First-principles data

* cubic NiSi₂ [Fm3̄m, No. 225], slip by 1/2[11̄0] on the (111) plane, between atomic planes 1.55 Å apart, under 3% compressive strain along the plane's normal, counting the work against that constant stress: PBEsol on r2SCAN geometries (remark: not checked against measurements) unstable stacking energy, atoms relaxed only perpendicular to the fault plane 1493 mJ/m²
* cubic BN [F4̄3m, No. 216], slip by 1/2[11̄0] on the (111) plane, in the shuffle set, under 2% tensile biaxial strain in the plane: LDA on r2SCAN geometries (remark: not checked against measurements) unstable stacking energy, atoms relaxed only perpendicular to the fault plane 7348 mJ/m²
* cubic SiC [F4̄3m, No. 216], slip by 1/6[112̄] on the (111) plane, in the glide set, under 3% tensile strain along the plane's normal, counting the work against that constant stress: PBEsol on r2SCAN geometries (remark: not checked against measurements) unstable stacking energy, atoms relaxed only perpendicular to the fault plane 2687 mJ/m², generalized stacking fault energy (GSFE) at the end of the slip path, relaxed only normal to the fault plane -26.7 mJ/m²
* hexagonal Zn [P6₃/mmc, No. 194], slip by 1/3[1̄1̄23] on the (112̄2) plane: DFT (r2SCAN) (remark: not checked against measurements) unstable stacking energy, atoms relaxed only perpendicular to the fault plane 636 mJ/m², position of the unstable stacking fault as a fraction of the slip vector (normal relaxation only) 0.75, maximum restoring stress, relaxation along the plane normal only 8.88 GPa
* cubic Si [Fd3̄m, No. 227], slip by 1/6[112̄] on the (111) plane, in the glide set, with 10×10²⁰ free electrons per cm³: LDA on r2SCAN geometries (remark: not checked against measurements) unstable stacking energy, atoms relaxed only perpendicular to the fault plane 1808 mJ/m², generalized stacking fault energy (GSFE) at the end of the slip path, relaxed only normal to the fault plane 48.4 mJ/m²
* cubic Al₃Sc [Pm3̄m, No. 221], slip by 1/2[11̄0] on the (111) plane, between atomic planes 2.29 Å apart, under 3% compressive strain along the plane's normal, counting the work against that constant stress: RPBE on r2SCAN geometries (remark: not checked against measurements) unstable stacking-fault energy, also relaxed sideways 736 mJ/m²
* RuTi [Pm-3m], slip by [001] on (100): LDA on r2SCAN geometries (remark: not checked against measurements) unstable stacking energy, atoms relaxed only perpendicular to the fault plane 2629 mJ/m²
* hexagonal Cd [P6₃/mmc, No. 194], slip by 1/3[21̄1̄0] on the (0001) plane: LDA on r2SCAN geometries (remark: not checked against measurements) unstable stacking energy, atoms relaxed only perpendicular to the fault plane 169 mJ/m²
* cubic Ag [Fm3̄m, No. 225], slip by 1/6[112̄] on the (111) plane, beside an intrinsic fault, as in twinning: DFT (r2SCAN) (remark: not checked against measurements) unstable stacking fault energy γ_usf relative to the perfect crystal, relaxed only along the fault normal 112 mJ/m², position of the unstable stacking fault as a fraction of the slip vector (normal relaxation only) 0.5, maximum restoring stress, relaxation along the plane normal only 1.76 GPa, generalized stacking fault energy (GSFE) at the end of the slip path, referenced to the perfect crystal, relaxed only normal to the fault plane 21.5 mJ/m²
* cubic BAs [F4̄3m, No. 216], slip by 1/2[110] on the (001) plane, between atomic planes 1.20 Å apart: DFT (r2SCAN) (remark: not checked against measurements) unstable stacking energy, atoms relaxed only perpendicular to the fault plane 5020 mJ/m², position of the unstable stacking fault as a fraction of the slip vector (normal relaxation only) 0.5, maximum restoring stress, relaxation along the plane normal only 58.90 GPa
* cubic AlSb [F4̄3m, No. 216], slip by 1/6[112̄] on the (111) plane, in the glide set, with 2×10²⁰ free electrons per cm³: HSE06 on r2SCAN geometries (remark: not checked against measurements) unstable stacking energy, atoms relaxed only perpendicular to the fault plane 1136 mJ/m², generalized stacking fault energy (GSFE) at the end of the slip path, relaxed only normal to the fault plane 25.2 mJ/m²
* BeTe [F-43m], slip by 1/2[1-10] on (111), in the glide set: HSE06 on r2SCAN geometries (remark: not checked against measurements) unstable stacking-fault energy, also relaxed sideways 873 mJ/m²
* cubic AlN [F4̄3m, No. 216], slip by 1/6[112̄] on the (111) plane, in the glide set: PBEsol on r2SCAN geometries (remark: not checked against measurements) unstable stacking energy, atoms relaxed only perpendicular to the fault plane 2172 mJ/m², generalized stacking fault energy (GSFE) at the end of the slip path, relaxed only normal to the fault plane -153 mJ/m²
* cubic Cu [Fm3̄m, No. 225], slip by 1/2[11̄0] on the (110) plane: PBEsol on r2SCAN geometries (remark: not checked against measurements) unstable stacking energy, atoms relaxed only perpendicular to the fault plane 797 mJ/m²
* cubic CdTe [F4̄3m, No. 216], slip by 1/2[11̄0] on the (111) plane, in the glide set: HSE06 on r2SCAN geometries (remark: not checked against measurements; the cell has little or no gap) unstable stacking energy, atoms relaxed only perpendicular to the fault plane 1634 mJ/m²
* hexagonal Ru [P6₃/mmc, No. 194], slip by 1/3[1̄21̄0] on the (101̄1) plane: RPBE on r2SCAN geometries (remark: not checked against measurements) unstable stacking-fault energy, also relaxed sideways 1401 mJ/m²
* cubic Ir₃Ta [Pm3̄m, No. 221], slip by 1/2[110] on the (001) plane, between atomic planes 1.95 Å apart: RPBE on r2SCAN geometries (remark: not checked against measurements) unstable stacking energy, atoms relaxed only perpendicular to the fault plane 1830 mJ/m², generalized stacking fault energy (GSFE) at the end of the slip path, relaxed only normal to the fault plane 585 mJ/m²
* cubic Ge [Fd3̄m, No. 227], slip by 1/2[11̄0] on the (111) plane, in the shuffle set, with 10×10²⁰ free holes per cm³: LDA on r2SCAN geometries (remark: not checked against measurements) unstable stacking energy, atoms relaxed only perpendicular to the fault plane 1266 mJ/m²
* InSb [F-43m], slip by 1/2[1-10] on (111), in the shuffle set, under 2% compressive biaxial strain in the plane: LDA on r2SCAN geometries (remark: not checked against measurements) unstable stacking energy, atoms relaxed only perpendicular to the fault plane 588 mJ/m²
* cubic ZnSe [F4̄3m, No. 216], slip by 1/6[112̄] on the (111) plane, in the glide set, with 2×10²⁰ free electrons per cm³: DFT (r2SCAN) (remark: not checked against measurements) unstable stacking energy, atoms relaxed only perpendicular to the fault plane 711 mJ/m², position of the unstable stacking fault as a fraction of the slip vector (normal relaxation only) 0.5, maximum restoring stress, relaxation along the plane normal only 10.28 GPa, generalized stacking fault energy (GSFE) at the end of the slip path, relaxed only normal to the fault plane 20.9 mJ/m²
* cubic GaSb [F4̄3m, No. 216], slip by 1/6[112̄] on the (111) plane, in the glide set, under 2% tensile biaxial strain in the plane: HSE06 on r2SCAN geometries (remark: not checked against measurements; the cell has little or no gap) unstable stacking energy, atoms relaxed only perpendicular to the fault plane 1058 mJ/m², generalized stacking fault energy (GSFE) at the end of the slip path, relaxed only normal to the fault plane 55.0 mJ/m²
* IrAl [Pm-3m], slip by [001] on (110): PBEsol on r2SCAN geometries (remark: not checked against measurements) unstable stacking energy, atoms relaxed only perpendicular to the fault plane 1861 mJ/m²
* hexagonal GaN [P6₃mc, No. 186], slip by 1/3[1̄21̄0] on the (101̄0) plane, between atomic planes 1.82 Å apart, under 2% tensile biaxial strain in the plane: HSE06 on r2SCAN geometries (remark: not checked against measurements) unstable stacking-fault energy, also relaxed sideways 2660 mJ/m²
* cubic ZnS [F4̄3m, No. 216], slip by 1/6[112̄] on the (111) plane, in the glide set: PBEsol on r2SCAN geometries (remark: not checked against measurements) unstable stacking energy, atoms relaxed only perpendicular to the fault plane 805 mJ/m², generalized stacking fault energy (GSFE) at the end of the slip path, relaxed only normal to the fault plane 12.7 mJ/m²
* ZrB2 [P6/mmm], slip by 1/3[2-1-10] on (01-11), between atomic planes 1.45 Å apart: DFT (r2SCAN) (remark: not checked against measurements) unstable stacking-fault energy, also relaxed sideways 2960 mJ/m², normalised shear displacement at the peak of the γ-line, relaxed laterally and along the normal 0.33
* cubic Pb [Fm3̄m, No. 225], slip by 1/2[11̄0] on the (111) plane: PBEsol on r2SCAN geometries (remark: not checked against measurements) unstable stacking energy, atoms relaxed only perpendicular to the fault plane 140 mJ/m²
* cubic ZrC [Fm3̄m, No. 225], slip by 1/6[1̄1̄2] on the (111) plane: DFT (r2SCAN) (remark: not checked against measurements; the energy rises all the way to the end) unstable stacking energy, atoms relaxed only perpendicular to the fault plane 2759 mJ/m², position of the unstable stacking fault as a fraction of the slip vector (normal relaxation only) 1
* cubic CdS [F4̄3m, No. 216], slip by 1/6[112̄] on the (111) plane, in the glide set, beside an intrinsic fault, as in twinning: DFT (r2SCAN) (remark: not checked against measurements) unstable stacking fault energy γ_usf relative to the perfect crystal, relaxed only along the fault normal 608 mJ/m², position of the unstable stacking fault as a fraction of the slip vector (normal relaxation only) 0.5, maximum restoring stress, relaxation along the plane normal only 8.61 GPa, generalized stacking fault energy (GSFE) at the end of the slip path, referenced to the perfect crystal, relaxed only normal to the fault plane -9.9 mJ/m²
* hexagonal InAs [P6₃mc, No. 186], slip by 1/3[1̄21̄0] on the (101̄0) plane, between atomic planes 1.24 Å apart, between its closer planes: PBEsol on r2SCAN geometries (remark: not checked against measurements) unstable stacking-fault energy, also relaxed sideways 1362 mJ/m²
* cubic BeSe [F4̄3m, No. 216], slip by 1/2[11̄0] on the (111) plane, in the shuffle set: PBEsol on r2SCAN geometries (remark: not checked against measurements) unstable stacking energy, atoms relaxed only perpendicular to the fault plane 1351 mJ/m²
* cubic CaF₂ [Fm3̄m, No. 225], slip along [100] on the (001) plane, between atomic planes 1.36 Å apart: DFT (r2SCAN) (remark: not checked against measurements) unstable stacking energy, atoms relaxed only perpendicular to the fault plane 942 mJ/m², position of the unstable stacking fault as a fraction of the slip vector (normal relaxation only) 0.35, maximum restoring stress, relaxation along the plane normal only 8.67 GPa
* cubic GaAs [F4̄3m, No. 216], slip by 1/2[11̄0] on the (111) plane, in the shuffle set, under 3% compressive strain along the plane's normal, counting the work against that constant stress: DFT (r2SCAN) (remark: not checked against measurements) unstable stacking energy, atoms relaxed only perpendicular to the fault plane 1376 mJ/m², position of the unstable stacking fault as a fraction of the slip vector (normal relaxation only) 0.5, maximum restoring stress, relaxation along the plane normal only 11.65 GPa